Calculated properties

Within PET-MAD-S 1.6 (machine-learned potential), SnGeSeTe (space group P2₁/m, no. 11) (remark: doubtful: it includes the strain energy of another functional's geometry) is found to have a formation energy per atom of -0.18 eV atom⁻¹.

Within GGA-PBEsol, Ag₄SeF₂ (space group P2/m, no. 10) is found to have a formation energy per atom of -0.54 eV atom⁻¹.

Within SevenNet-0 (machine-learned potential), Ca₂CeIr (space group Cmcm, no. 63) is found to have a formation energy per atom of -0.38 eV atom⁻¹.

Within HSE, In2Ge3S3Te3 (space group R3m) (remark: doubtful: it includes the strain energy of another functional's geometry) is found to have a formation energy per atom of -0.19 eV atom⁻¹.

ScTi4Tl5 (space group P4/mmm) was studied in r²SCAN (remark: doubtful: it includes the strain energy of another functional's geometry), where its formation energy per atom equals 0.00 eV atom⁻¹.

Within GGA-PBEsol, Li₂AgAuSb₄ (space group P1, no. 1) is found to have a formation energy per atom of -0.15 eV atom⁻¹.

Within GGA-PBEsol, CrCu₅ (space group Cm, no. 8) is found to have a formation energy per atom of 0.15 eV atom⁻¹.

Within MACE-MPA-0 (machine-learned potential), NaLaSn₂O₆ (space group P4/mmm, no. 123) is found to have a formation energy per atom of -2.23 eV atom⁻¹.

Ca₃Sc₂ZrO₉ (space group P-3m1, no. 164) was studied in vdW-DF-cx (remark: doubtful: it includes the strain energy of another functional's geometry), where its formation energy per atom equals -3.14 eV atom⁻¹.

SrCdF4 (space group I41/a) was studied in SevenNet-l3i5 (machine-learned potential), where its formation energy per atom equals -3.10 eV atom⁻¹.

NbMoAl₆ (space group Cmmm, no. 65) was studied in DFT-LDA (remark: doubtful: it includes the strain energy of another functional's geometry), where its formation energy per atom equals -0.36 eV atom⁻¹.

Sb2O5 (space group C2/c) was studied in WC (remark: doubtful: it includes the strain energy of another functional's geometry), where its formation energy per atom equals -1.32 eV atom⁻¹. As measured, it has a formation enthalpy of -993.75 kJ/mol (298 K).

Within r2SCAN+rVV10, Sc₄AgNi₂Hg (space group R-3m, no. 166) is found to have a formation energy per atom of -0.37 eV atom⁻¹.

Within r²SCAN, K₂ZrCl₄Br₂ (space group I4/m, no. 87) is found to have a formation energy per atom of -2.15 eV atom⁻¹.

BePb3S3Se (space group Pmmm) was studied in r²SCAN, where its formation energy per atom equals -0.43 eV atom⁻¹.

Within r²SCAN, RuW₃Ni₂Cu₂Al₈ (space group Fmmm, no. 69) is found to have a formation energy per atom of -0.23 eV atom⁻¹.

Sc₃B₂N₅ (space group I-4m2, no. 119) was studied in vdW-DF (remark: doubtful: it includes the strain energy of another functional's geometry), where its formation energy per atom equals -1.17 eV atom⁻¹.

Cd4SnS2Se3 (space group R-3m) was studied in PET-OMat-S (machine-learned potential), where its formation energy per atom equals -0.47 eV atom⁻¹.

Within GGA-PBEsol, BaSrCdP₂ (space group Cmc2₁, no. 36) is found to have a formation energy per atom of -0.95 eV atom⁻¹.

Within r²SCAN, LaYSbBi (space group R3m) is found to have a formation energy per atom of -1.35 eV atom⁻¹.

Within WC, BaSn₂Te₃ (space group P-3m1, no. 164) (P3m1 order with 17% unlike pairs) (remark: doubtful: it includes the strain energy of another functional's geometry) is found to have a formation energy per atom of -0.74 eV atom⁻¹.

Within PET-OMat-S (machine-learned potential), RbCd4P2Sb (space group R-3m) is found to have a formation energy per atom of -0.18 eV atom⁻¹.

silver aluminum selenide (space group I4/mcm, no. 140) was studied in GGA-PBEsol, where its formation energy per atom equals -0.43 eV atom⁻¹.

Within r2SCAN+rVV10, TiFe₂Zn (space group P4/mmm, no. 123) (remark: doubtful) is found to have a formation energy per atom of -0.05 eV atom⁻¹.

RbKNaSb (space group P6₃mc, no. 186) was studied in DFT-LDA, where its formation energy per atom equals -0.47 eV atom⁻¹.

Within DFT-LDA, HfCr4Al3 (space group P4/mmm) (remark: doubtful: it includes the strain energy of another functional's geometry) is found to have a formation energy per atom of 0.13 eV atom⁻¹.

Within PET-OMat-S (machine-learned potential), Hf₅Pt₄Au (space group P4/mmm, no. 123) is found to have a formation energy per atom of -0.87 eV atom⁻¹.

AsTaO₄ (space group P-4m2, no. 115) was studied in SevenNet-0 (machine-learned potential), where its formation energy per atom equals -1.82 eV atom⁻¹.

TbRu4Au (space group F-43m) was studied in SevenNet-0 (machine-learned potential), where its formation energy per atom equals 0.06 eV atom⁻¹.

Sc₈C₄S₂TeSe (space group Imm2, no. 44) was studied in r²SCAN, where its formation energy per atom equals -1.41 eV atom⁻¹.

Within r2SCAN+D3(BJ)-ATM, MgRuIn (space group Amm2, no. 38) is found to have a formation energy per atom of -0.11 eV atom⁻¹.

WSn₃S₂Se₆ (space group P3m1, no. 156) was studied in revTPSS (remark: doubtful: it includes the strain energy of another functional's geometry), where its formation energy per atom equals -0.34 eV atom⁻¹.